Simulation summary

1. NH2/H-terminated GaN(10-10) (one NH2 per surface Ga, one H per surface N), reaction N-Ga(NMe2)2* + NH3 → N-Ga(NH2)(NMe2)* + HNMe2 (co-reactant's ligand exchange; following N-H* + Ga(NMe2)3 → N-Ga(NMe2)2* + HNMe2; the grafted Ga is bonded to one NH and one NH2 of the surface), 0.99 nm² cell: r2SCAN+rVV10 (remark: this method missed its lab check on barriers; a higher saddle may lie on the way) ΔE‡ relative to the adsorbed reactants 0.80 eV, relative energy of the TS (separated reactants = 0) 0.11 eV, ΔE‡_rev (adsorbed products → TS) 0.34 eV
2. non-crystalline In-Ga oxide of metal composition In:Ga = 1:5, O atom (bonded to 3 Ga at 1.89 to 1.94 Å), defect-free, quenched sample 4: HSE06 on r2SCAN geometries (remark: such values missed their lab check; a learned potential made the glass) oxygen-17 quadrupolar coupling C_Q 5.06 MHz
3. clean amorphous InGaZnO4 surface, etch step *GaF + HF(g) → *GaF-F + H (on 1 O), where F is shared with In (HF splitting its H-F bond; once the site has reacted with 1 HF), at a site with one Ga that starts bonded to O at 1.87, O at 1.89, O at 1.90, O at 1.94 and F at 2.20 Å, 1.16 nm² cell: r2SCAN+rVV10 (remark: not checked against measurements; one patch of a glass that a learned potential made; the product is barely a minimum; the reference surface relaxed to a lower form) ΔE_rxn from isolated reactants to product -1.17 eV
4. 3C-SiC (space group F-43m), Zn on Si's site, 3C polytype, charge 0, spin 1, about C3v symmetry, nucleus: C with 4 Si at 1.88 to 1.89 Å, 2.95 Å from the atom with the most spin, mean of 3 alike: r2SCAN on HSE06 geometries (remark: in a test radical the isotropic part was over 25% off the all-electron value) A_iso(¹³C) 3.99 MHz, axial component b of the carbon-13 hyperfine tensor (A∥ = a + 2b) 1.87 MHz
5. alpha-quartz GeO2 (space group P3121), F on O's site next to Y on Ge's site, charge +1, spin 1/2, about C1 symmetry, nucleus: Y with 5 O at 2.00 to 2.76 Å and 1 F at 2.19 Å, part of the defect, 2.63 Å from the atom with the most spin: DD-PBE0 on HSE06 geometries spin density integrated over the atom's Voronoi cell -0.005 electrons
6. Ge(110):F (1 F per top Ge), etch step (*Ge)GeF3 + *Ge-F → *Ge + *Ge + GeF4(g) (GeF4 leaving, with a neighbour's F; once the site has reacted with 2 F2), 1.36 nm² cell: r2SCAN+rVV10 zero-point energy change from initial to transition state -0.02 eV
7. baddeleyite-type HfO2, (C_O–Ta_Hf) defect complex, charge -2, spin 1/2, on the O site with 4 Hf at a mean 2.20 Å, about C1 symmetry, nucleus: O with 2 Hf at 2.03 to 2.11 Å and 1 Ta at 2.08 Å, 2.08 Å from the atom with the most spin: HSE Fermi contact hyperfine coupling a_iso of ¹⁷O 4.56 MHz, anisotropic part b of the ¹⁷O hyperfine interaction (A∥ = a_iso + 2b) -2.93 MHz, quadrupolar coupling constant χ of oxygen-17 -1.68 MHz, nuclear quadrupole coupling asymmetry η 0.85, spin density integrated over the atom's Voronoi cell 0.043 electrons, s contribution to the site's PAW-sphere spin magnetisation -0.001 electrons
8. non-crystalline In-Ga oxide of metal composition In:Ga = 2:1, Ga atom (neighbours O at 1.81, 1.84 and 1.90 Å; H at 1.66 Å; nearest metal In at 3.06 Å; 1.66 Å from the defect) at an O vacancy holding two H (charge +2; as one H on metal and a hydroxyl; the missing O was bonded to 2 In and 2 Ga; nearest metals Ga at 1.9 Å, In at 2.2 Å, In at 2.3 Å, Ga at 3.3 Å and Ga at 3.5 Å): r²SCAN (remark: such values missed their lab check; a learned potential made the glass) ⁷¹Ga quadrupole coupling constant (C_Q) -17.3 MHz, asymmetry parameter of the nuclear quadrupole interaction 0.42
9. shorted capacitor of wurtzite Al0.67Sc0.33N (0001) on Pt(111) and under Zr-ended ZrN(111), 8 cation planes thick, ordered alloy with zigzag chains of the rarer cation, fcc Pt and rock-salt ZrN strained to fit the film, abrupt single-domain model, at the top electrode: PBEsol with a finer k-mesh on r2SCAN+rVV10 geometries (remark: the same calculation in r2SCAN+rVV10 missed its lab check; a band edge may be pinned at the Fermi level; includes any change in the interface's bonding) electron barrier with polarization pointing away from the electrode minus that with it pointing toward the electrode 0.49 eV
10. H⁺ release from aqueous [Pd(C2H4NO2)(H2O)2]⁺ to form dissolved [Pd(C2H4NO2)(OH)(H2O)], ligand, in any protonation state: glycinate: ωB97M-V/SMD//B3LYP-D4 with no outer waters and a literature proton hydration energy (remark: this method missed its lab check; the method's mean absolute error on like measurements is 4.1 log units; a structure keeps a stray imaginary mode) acid ionization constant (pK_a) at 25 °C 3.6, standard Gibbs free energy change for the reaction at 25 °C 20.3 kJ/mol
11. Ni substituting for Al at the Σ3 (112)[1-10] symmetric tilt grain boundary in CsCl-type RhAl, one solute atom per 0.87 nm²: r²SCAN (remark: not checked against measurements) impurity segregation energy at the most favourable site with respect to a substitutional lattice site in bulk RhAl (negative = exothermic) -0.25 eV
12. one La atom inserted into a silicon-rich a-SiN:H network containing 13% hydrogen, charge +2, mean over cells' lowest sites: r²SCAN (remark: this method missed its lab check; the glass is a bond-switching model; charge or spin leaves the guest in some cells) nearest-neighbor distance of La 2.52 Å
13. regular Si-O bond near the interface of SiO2 on Si0.5Ge0.5(001) strained to Si, 0.8 Å into the amorphous SiO2 from interface 1, total charge 0, reaction: Si-O + HF → Si-F + H-O: RPBE + transition-state theory with a kT/h prefactor (remark: one path at one site in one model; an end point may not be fully relaxed; not checked against measurements) order of magnitude, log10(k/s⁻¹), of the forward rate with zero-point vibrational energy correction at 125 °C -6.9, order of magnitude, log10(k/s⁻¹), of the forward rate with zero-point vibrational energy correction at 400 °C 1.4, common logarithm of the zero-point-corrected back-reaction rate in s⁻¹ at 125 °C 9.9, common logarithm of the zero-point-corrected back-reaction rate in s⁻¹ at 400 °C 11.4
14. *Ir(CH2CHCH2)3 → *Ir(CH2CHCH2)2(CH2CCH2) + *H on CO*-precovered Ir(211), 7.7 CO* nm⁻², 1.82 nm² cell: rev-vdW-DF2 transition-state C–H bond length for the bond being broken 1.49 Å, transition-state imaginary-mode wavenumber with immobile slab atoms, sign dropped 761 cm⁻¹, Bader charge on the adsorbate in the transition state (net) 0.13 e, ZPE difference between transition state and initial state -0.19 eV
15. amorphous Ga-Zn oxide (Ga:Zn = 1:1), Ga atom (bonded to 4 O at 1.81 to 1.89 Å), defect-free, quenched sample 8: r²SCAN (remark: such values missed their lab check; a learned potential made the glass) ⁷¹Ga quadrupole coupling constant (C_Q) 15.1 MHz, asymmetry parameter of the nuclear quadrupole interaction 0.31
16. reaction Ti(N(CH3)2)4* → Ti(N(CH3)2)3* + N(CH3)2* on Si-terminated C54-TiSi2(111) precovered with 3.9 N(CH3)2 per nm², 1.82 nm² cell: rev-vdW-DF2 (remark: this method missed its lab check on clean surfaces' barriers; the search may have missed a lower arrangement of the layer) barrier height from the adsorbed reactant to the transition state 2.36 eV, transition-state level on the energy profile, with the gas-phase reactant as zero 1.77 eV